First-principles data

TiO2 in the rutile structure with Ba on 1 of the Ti sites and H on 2 of the interstitial sites in 16 formula units, lowest arrangement found, stress-free, space group P1; HSE06 on r2SCAN+rVV10 geometries (remark: not checked against measurements; the rutile cell is partly reconstructed; the rutile cell can't hold a distortion that may lower it); calculated energy gap 3.70 eV
perovskite SrTiO3 with 1 Mg for Ti and 1 O vacancy in 8 formula units, lowest arrangement found, stress-free, space group P1; DD-PBE0 on r2SCAN+rVV10 geometries (remark: not checked against measurements; its symmetry isn't settled); calculated energy gap 3.33 eV
monoclinic (P21/c) HfO2 with Ca on 6.25% of the cation sites and compensating vacancies on 3.12% of the O sites, stress-free, one quasi-random Hf30Ca2O62 cell; HSE06 (remark: not checked against measurements); calculated energy gap (counting any defect levels) 5.18 eV
4-layer hexagonal (4H) form of SrZrO3, stress-free, space group P31c; HSE06 on r2SCAN+rVV10 geometries (remark: not checked against measurements; the 4H hexagonal cell's phonons weren't tested); calculated energy gap 5.23 eV
wurtzite GaN with As on 2.08% of the anion sites, stress-free, Ga48N47As cell; HSE06 (remark: this method missed its lab check); calculated energy gap (counting any defect levels) 2.62 eV
Sr2TiO4 in the Ruddlesden-Popper structure with lanthanum on strontium sites and scandium on titanium sites (1 La and 1 Sc in 4 formula units), lowest arrangement found, stress-free, space group P1; PBEsol (remark: not checked against measurements); calculated energy gap 1.87 eV
polar orthorhombic (Pca21) ZrO2 with Mg on 3.12% of the cation sites and compensating vacancies on 1.56% of the O sites, (001) film at -3% biaxial strain, one quasi-random Zr31MgO63 cell; r2SCAN (remark: not checked against measurements); calculated energy gap (counting any defect levels) 4.10 eV
Al,Si-codoped polar orthorhombic (Pca2_1) HfO2 with Al on 6.25% and Si on 3.12% of the cation sites and compensating vacancies on 1.56% of the O sites, stress-free, one quasi-random Hf29Al2SiO63 cell; HSE06 on r2SCAN+rVV10 geometries (remark: not checked against measurements); calculated energy gap (counting any defect levels) 5.50 eV
wurtzite GaN with Gd on 8.33% of the cation sites, (0001) film at +3% biaxial strain, one quasi-random Ga44Gd4N48 cell, uniform polarization reversal through the layered hexagonal structure; HSE06 on r2SCAN+rVV10 geometries (remark: 4f levels left out); calculated energy gap (at the transition state) 2.60 eV
wurtzite Al0.75Sc0.25N doped with 2.08% Lu on the cation sites, stress-free, one quasi-random Al35Sc12LuN48 cell, uniform polarization reversal through the layered hexagonal structure; HSE06 on r2SCAN+rVV10 geometries; calculated energy gap (at the transition state) 3.11 eV
polar Pca2₁ ZrO2 with cation-site Gd and anion-site F fractions of 3.12% and 1.56% respectively, stress-free, one quasi-random Zr31GdO63F cell; PBEsol (remark: not checked against measurements; 4f levels left out); calculated energy gap (counting any defect levels) 3.88 eV
polar Pca2₁ phase of Hf0.5Zr0.5O2 with 3.12 cat.% Ca and compensating vacancies on 1.56% of O sites, (001) film at -3% biaxial strain, one quasi-random Zr16Hf15CaO63 cell, uniform polarization reversal through the tetragonal structure; HSE06 on r2SCAN+rVV10 geometries; calculated energy gap (at the transition state) 5.46 eV
polar orthorhombic HfO2 containing Zr on 50% of the cation sites in a planar arrangement, adjacent cation planes normal to the b axis being filled in turn, stress-free, Hf16Zr16O64 cell; r2SCAN; calculated energy gap (counting any defect levels) 4.66 eV
m-HfO2 (space group P21/c) with substitutional Y at 3.12% of cation sites and F at 1.56% of anion sites, stress-free, one quasi-random Hf31YO63F cell; r2SCAN (remark: not checked against measurements); calculated energy gap (counting any defect levels) 4.62 eV
polar orthorhombic (Pca21) HfO2 with In on 12.5% of the cation sites and Ta on 12.5% of the cation sites, stress-free, one quasi-random Hf24In4Ta4O64 cell; HSE06 on r2SCAN+rVV10 geometries (remark: not checked against measurements); calculated energy gap (counting any defect levels) 5.28 eV
wurtzite AlN doped with 33.3% Er on the cation sites, stress-free, one quasi-random Al32Er16N48 cell; HSE06 (remark: this method missed its lab check; 4f levels left out); calculated energy gap (counting any defect levels) 4.00 eV
Hf0.5Zr0.5O2 (Pca2₁), stress-free, one quasi-random Hf16Zr16O64 cell, uniform polarization reversal through the tetragonal structure; HSE06 on r2SCAN+rVV10 geometries; calculated energy gap (at the transition state) 6.01 eV
layered hexagonal (held flat) AlN with Mg on 25% of the cation sites and Ta on 12.5% of the cation sites, clamped to the wurtzite phase's (0001) plane at +2% biaxial strain, one quasi-random Al30Mg12Ta6N48 cell; LDA (remark: the same calculation in HSE06 missed its lab check); calculated energy gap (counting any defect levels) 0.67 eV
m-phase Hf0.5Zr0.5O2 (P21/c) with a silicon content of 9.38% of all cations, stress-free, one quasi-random Zr15Hf14Si3O64 cell; PBEsol (remark: not checked against measurements; the monoclinic phase is strongly distorted); calculated energy gap (counting any defect levels) 3.93 eV
wurtzite BeO doped with 4.17% Zn on the cation sites, stress-free, one quasi-random Be46Zn2O48 cell; r2SCAN (remark: the same calculation in HSE06 missed its lab check); calculated energy gap (counting any defect levels) 7.35 eV
polar Pca2₁ phase of ZrO2 with 6.25 cat.% Mg and compensating vacancies on 3.12% of O sites, (001) film at +2% biaxial strain, one quasi-random Zr30Mg2O62 cell; HSE06 on r2SCAN+rVV10 geometries (remark: not checked against measurements); calculated energy gap (counting any defect levels) 5.26 eV
ZrO2:Fe (6.25 cat%) in the monoclinic P21/c phase with compensating V_O on 1.56% of sites, stress-free, one quasi-random Zr30Fe2O63 cell; HSE06 (remark: not checked against measurements); calculated energy gap (counting any defect levels) 3.81 eV
tetragonal (P42/nmc) HfO2 with Al on 6.25% of the cation sites and compensating vacancies on 1.56% of the O sites, clamped to the polar phase's (001) plane at +2% biaxial strain, in its own lowest orientation, one quasi-random Hf30Al2O63 cell; r2SCAN (remark: not checked against measurements; the tetragonal cell is distorted, and is tetragonal only on average); calculated energy gap (counting any defect levels) 4.78 eV
wurtzite AlN alloyed with Zn and Ti at 4.17% and 4.17% of the cation sites, respectively, stress-free, one quasi-random Al44Zn2Ti2N48 cell, uniform polarization reversal through the layered hexagonal structure; HSE06 on r2SCAN+rVV10 geometries; calculated energy gap (at the transition state) 3.09 eV
ZrO2:In,Ta (6.25 and 6.25 cat%, respectively) in the monoclinic P21/c phase, stress-free, one quasi-random Zr28In2Ta2O64 cell; HSE06 on r2SCAN+rVV10 geometries (remark: not checked against measurements); calculated energy gap (counting any defect levels) 5.09 eV
anatase TiO2 with 2 Ga for Ti and 2 interstitial Li in 8 formula units, lowest arrangement found, stress-free, space group P-1; PBEsol (remark: not checked against measurements); calculated energy gap 2.10 eV
polar Pca2₁ phase of ZrO2 with 6.25 cat.% Y and compensating vacancies on 1.56% of O sites, (111) film at +2% biaxial strain, one quasi-random Zr30Y2O63 cell; HSE06 on r2SCAN+rVV10 geometries (remark: not checked against measurements); calculated energy gap (counting any defect levels) 4.91 eV
(Mg, Zr) co-doped layered hexagonal AlN with 16.7% Mg and 16.7% Zr on the cation sites, layers held flat, stress-free, one quasi-random Al32Mg8Zr8N48 cell; HSE06 on r2SCAN+rVV10 geometries (remark: this method missed its lab check); calculated energy gap (counting any defect levels) 1.95 eV
a (001) superlattice of rutile TiO2 and SnO2, 5 and 1 cation planes in turn, stress-free, space group Cmcm; DD-PBE0 on r2SCAN+rVV10 geometries (remark: not checked against measurements; the rutile cell can't hold a distortion that may lower it); calculated energy gap 3.23 eV
scandium-doped Hf0.5Zr0.5O2, antipolar orthorhombic phase (Pbca), 6.25% of cation sites doped, 1.56% of oxygen sites vacant as compensation, clamped to the polar phase's (001) plane at +2% biaxial strain, in its own lowest orientation, one quasi-random Hf15Zr15Sc2O63 cell; LDA (remark: not checked against measurements); calculated energy gap (counting any defect levels) 3.56 eV
the 180° domain wall on (21-30) in wurtzite MgSe, an IDB* with a kink every 2½ cells, whose step moves those kinks, at -3% biaxial strain across the polar axis; r2SCAN+rVV10 (remark: not checked against measurements; small changes of the gap are unreliable); calculated energy gap (of a single domain, on the supercell's k-mesh) 3.36 eV; calculated energy gap (with the walls, on the supercell's k-mesh) 3.41 eV; valence band edge relative to the single-domain value -0.01 eV; change in conduction band minimum from the single-domain value 0.04 eV
wurtzite AlN alloyed with Sr and Sn at 4.17% and 4.17% of the cation sites, respectively, stress-free, one quasi-random Al44Sr2Sn2N48 cell; LDA (remark: the same calculation in HSE06 missed its lab check); calculated energy gap (counting any defect levels) 2.87 eV